First-principles data

compound  symmetry  theory  result  observed
Co₄Cu₅Si₃  P4̄3m  DFT-PBE  density ρ 6.613 g/cm^3; nearest-neighbor distance averaged over all atoms 2.330 Å; length of lattice vector a 5.430 Å; average distance from Si to its 4 nearest neighbors 2.330 Å; average distance from Cu to its 4 nearest neighbors 2.365 Å  -
B₃CTa₈  P422  DFT-r2SCAN  density ρ 15.41 g/cm^3; nearest-neighbor distance averaged over all atoms 2.444 Å; length of lattice vector a 5.726 Å; unit-cell edge length c 4.905 Å; average distance from B to its 10 nearest neighbors 2.461 Å; average distance from C to its 10 nearest neighbors 2.444 Å  -
Al₂In₃N₅  Cm  DFT-PBEsol  density ρ 5.864 g/cm^3; nearest-neighbor distance averaged over all atoms 1.968 Å; length of lattice vector a 11.17 Å; unit cell dimension b 3.333 Å; unit-cell edge length c 8.213 Å; lattice angle β of the conventional cell 119.8 degrees  -
PdPt₃  Pm3̄m  DFT-PBE  density ρ 18.53 g/cm^3; nearest-neighbor distance averaged over all atoms 2.798 Å; length of lattice vector a 3.957 Å; average distance from Pd to its 12 nearest neighbors 2.798 Å; average distance from Pt to its 12 nearest neighbors 2.798 Å  -
ScAlGa2O6  Cm  DFT-PBEsol  density ρ 4.950 g/cm^3; nearest-neighbor distance averaged over all atoms 1.897 Å; length of lattice vector a 11.15 Å; unit cell dimension b 3.015 Å; unit-cell edge length c 6.381 Å; lattice angle β of the conventional cell 106.0 degrees  -
InZnSiN3  Cc  DFT-r2SCAN  density ρ 5.848 g/cm^3; nearest-neighbor distance averaged over all atoms 1.847 Å; length of lattice vector a 9.749 Å; unit cell dimension b 5.640 Å; unit-cell edge length c 5.171 Å; lattice angle β of the conventional cell 90.08 degrees  -
BaPbHfSnO6  I-4  DFT-PBE  density ρ 8.556 g/cm^3; nearest-neighbor distance averaged over all atoms 2.221 Å; length of lattice vector a 5.855 Å; unit-cell edge length c 8.352 Å; average distance from Hf to its 6 nearest neighbors 2.088 Å; average distance from Sn to its 6 nearest neighbors 2.089 Å  -
PbSe₃V  P6₃/mmc  DFT-PBE  density ρ 7.021 g/cm^3; nearest-neighbor distance averaged over all atoms 2.683 Å; length of lattice vector a 6.930 Å; unit-cell edge length c 5.631 Å; average distance from Pb to its 12 nearest neighbors 3.441 Å  -
Al₄AsIn₄P₃Sb₄  R3m  DFT-PBE  density ρ 4.431 g/cm^3; nearest-neighbor distance averaged over all atoms 2.523 Å; length of lattice vector a 8.670 Å; unit-cell edge length c 21.11 Å; average distance from As to its 4 nearest neighbors 2.625 Å; average distance from P to its 4 nearest neighbors 2.566 Å  -
SnGeO4  I41md  DFT-PBEsol  density ρ 6.518 g/cm^3; nearest-neighbor distance averaged over all atoms 1.914 Å; length of lattice vector a 6.528 Å; unit-cell edge length c 6.106 Å; average distance from Sn to its 6 nearest neighbors 2.047 Å  -
KNaO₆Ta₂  R3  DFT-r2SCAN  density ρ 6.149 g/cm^3; nearest-neighbor distance averaged over all atoms 2.045 Å; length of lattice vector a 5.407 Å; unit-cell edge length c 16.64 Å; average distance from Na to its 6 nearest neighbors 2.493 Å; average distance from K to its 6 nearest neighbors 2.651 Å  -
LuSc3Os8  P3m1  DFT-r2SCAN  density ρ 15.14 g/cm^3; nearest-neighbor distance averaged over all atoms 2.703 Å; length of lattice vector a 5.182 Å; unit-cell edge length c 8.638 Å; average distance from Lu to its 16 nearest neighbors 3.097 Å; average distance from Sc to its 16 nearest neighbors 3.087 Å  -
willemite-II N₄Si₃  I4̄3d  DFT-PBE  density ρ 3.412 g/cm^3; nearest-neighbor distance averaged over all atoms 1.756 Å; length of lattice vector a 6.488 Å; average distance from Si to its 4 nearest neighbors 1.756 Å  N4Si3 (amorphous): density 3.1 g/cm³ (298 K)
BiGaO₃  R32  DFT-PBE  density ρ 8.098 g/cm^3; nearest-neighbor distance averaged over all atoms 2.108 Å; length of lattice vector a 5.628 Å; unit-cell edge length c 14.65 Å; average distance from Ga to its 6 nearest neighbors 2.083 Å  -
CdGa₂In₂MgO₈  Cm  DFT-PBEsol  density ρ 6.130 g/cm^3; nearest-neighbor distance averaged over all atoms 2.010 Å; length of lattice vector a 17.60 Å; unit cell dimension b 3.359 Å; unit-cell edge length c 5.844 Å; lattice angle β of the conventional cell 96.43 degrees  -
CoFe  Pm3̄m  DFT-PBEsol  density ρ 8.707 g/cm^3; nearest-neighbor distance averaged over all atoms 2.423 Å; average distance from Fe to its 8 nearest neighbors 2.423 Å; average distance from Co to its 8 nearest neighbors 2.423 Å  density 8.2 g/cm³ (wairauite)
Al₇P₃Sb₄  C2  DFT-PBE  density ρ 3.553 g/cm^3; nearest-neighbor distance averaged over all atoms 2.480 Å; length of lattice vector a 13.16 Å; unit cell dimension b 5.912 Å; unit-cell edge length c 9.339 Å; lattice angle β of the conventional cell 98.40 degrees  -
O₄TaV  I4₁md  DFT-PBEsol  density ρ 7.534 g/cm^3; nearest-neighbor distance averaged over all atoms 1.970 Å; length of lattice vector a 6.627 Å; unit-cell edge length c 5.941 Å; average distance from Ta to its 6 nearest neighbors 1.993 Å  -
NaLiCa6N2  P-6m2  DFT-PBEsol  density ρ 1.766 g/cm^3; nearest-neighbor distance averaged over all atoms 2.636 Å; length of lattice vector a 7.256 Å; unit-cell edge length c 6.152 Å; average distance from Ca to its 2 nearest neighbors 2.386 Å  -
Ga6AsN5  P31m  DFT-PBEsol  density ρ 6.073 g/cm^3; nearest-neighbor distance averaged over all atoms 1.991 Å; length of lattice vector a 5.742 Å; unit-cell edge length c 5.394 Å; average distance from N to its 4 nearest neighbors 1.978 Å; average distance from As to its 4 nearest neighbors 2.349 Å  -
Bi₄Nb₃Ta  C2  DFT-PBE  density ρ 11.60 g/cm^3; nearest-neighbor distance averaged over all atoms 2.883 Å; length of lattice vector a 5.435 Å; unit cell dimension b 12.56 Å; unit-cell edge length c 5.436 Å; lattice angle β of the conventional cell 90.28 degrees  -
Ge₃Pd₂Pt₂Si  Pm  DFT-PBEsol  density ρ 11.21 g/cm^3; nearest-neighbor distance averaged over all atoms 2.463 Å; length of lattice vector a 5.699 Å; unit cell dimension b 3.614 Å; unit-cell edge length c 6.103 Å; lattice angle β of the conventional cell 90.06 degrees  -
Bi₂BrI  C2/m  r2SCAN+D3(BJ)  density ρ 6.745 g/cm^3; nearest-neighbor distance averaged over all atoms 2.995 Å; length of lattice vector a 13.95 Å; unit cell dimension b 4.310 Å; unit-cell edge length c 10.70 Å; lattice angle β of the conventional cell 107.0 degrees  -
Hf₂N₆W₃Zr  P3  DFT-PBEsol  density ρ 13.24 g/cm^3; nearest-neighbor distance averaged over all atoms 2.109 Å; length of lattice vector a 5.192 Å; unit-cell edge length c 5.821 Å; average distance from Zr to its 3 nearest neighbors 2.111 Å; average distance from Hf to its 3 nearest neighbors 2.142 Å  -
Ge₇Sn  P4̄3m  DFT-PBE  density ρ 5.120 g/cm^3; nearest-neighbor distance averaged over all atoms 2.534 Å; length of lattice vector a 5.881 Å; average distance from Sn to its 4 nearest neighbors 2.631 Å; average distance from Ge to its 4 nearest neighbors 2.536 Å  -
AlGaO₄Zn  R3m  DFT (LDA)  density ρ 5.330 g/cm^3; nearest-neighbor distance averaged over all atoms 1.908 Å; average distance from Al to its 6 nearest neighbors 2.002 Å  -
CdMgS₃SeZn₂  Cm  DFT-PBEsol  density ρ 4.154 g/cm^3; nearest-neighbor distance averaged over all atoms 2.379 Å; length of lattice vector a 14.54 Å; unit cell dimension b 3.976 Å; unit-cell edge length c 6.890 Å; lattice angle β of the conventional cell 117.3 degrees  -
ZrTi5O6  P-6  DFT-PBE  density ρ 5.379 g/cm^3; nearest-neighbor distance averaged over all atoms 2.043 Å; length of lattice vector a 5.082 Å; unit-cell edge length c 5.888 Å; average distance from Ti to its 3 nearest neighbors 2.077 Å; average distance from Zr to its 3 nearest neighbors 2.197 Å  -
Pb₄SSeSnTe₃  Imm2  DFT-PBE  density ρ 7.444 g/cm^3; nearest-neighbor distance averaged over all atoms 3.088 Å; length of lattice vector a 4.462 Å; unit cell dimension b 6.401 Å; unit-cell edge length c 22.52 Å; average distance from Te to its 6 nearest neighbors 3.239 Å  -
AgBr₆InRb₂  Fm3̄m  DFT-PBEsol  density ρ 4.530 g/cm^3; nearest-neighbor distance averaged over all atoms 2.922 Å; length of lattice vector a 10.86 Å; average distance from Rb to its 12 nearest neighbors 3.839 Å  -
SrCa3Hg2Sn2  P-4m2  DFT-PBE  density ρ 5.923 g/cm^3; nearest-neighbor distance averaged over all atoms 3.352 Å; length of lattice vector a 5.534 Å; unit-cell edge length c 7.749 Å; average distance from Sr to its 8 nearest neighbors 3.427 Å; average distance from Ca to its 8 nearest neighbors 3.363 Å  -
HgLi₄Na₂Pb  P4/mmm  DFT-r2SCAN  density ρ 4.826 g/cm^3; nearest-neighbor distance averaged over all atoms 2.979 Å; average distance from Pb to its 8 nearest neighbors 2.961 Å; average distance from Hg to its 8 nearest neighbors 3.034 Å  -